Computed values

At the r2SCAN+U level, trigonal AuCo2LiO4 [P-3m1] (temperature: 300) shows a directionally averaged isotopically pure lattice thermal conductivity κ_lat at 300 K from the Boltzmann transport equation with r²SCAN+U of 30.55 W/mK, a mode-averaged phonon linewidth normalized by frequency at 300 K in r2SCAN with a Hubbard U correction of 1.0 %, a relative contribution of phonon coherences to the lattice thermal conductivity at 300 K (BTE, r2SCAN+U) of 1 %, a 4-phonon to total scattering rate ratio τ_4ph⁻¹/τ_tot⁻¹ for heat-carrying modes (phonon BTE, r2SCAN+U, 300 K) of 13 % and a MFP above which phonons contribute half of κ_L at 300 K from the Boltzmann transport equation with r²SCAN+U of 33.9 nm.